Calculated properties

Q: What does DFT (PBEsol) give for beryllium interstitial migration in wurtzite GaN (path: the lowest for long-range travel within one plane, charge +2) (remark: a rival form or path lies close; not checked against measurements)?
A: The lowest eigenvalue of the saddle-point elastic dipole tensor relative to the orientation-averaged ground state (positive for lattice expansion) is -1.3 eV, the middle eigenvalue of ΔP = P_saddle − ⟨P_ground state⟩, with ⟨ ⟩ the average over orientations (positive for lattice expansion) is -1.1 eV and the largest principal value of the saddle-point elastic dipole tensor relative to the orientationally averaged ground-state dipole tensor (positive for lattice expansion) is 0.9 eV.